- AgSnSiGeTe4 [P2/m, no. 10]: BEEF-vdW (remark: doubtful: it includes the strain energy of another functional's geometry) energy of mixing from AgSnGe2Te4 and AgSnSi2Te4 in the P2/m structure 1.449 meV/atom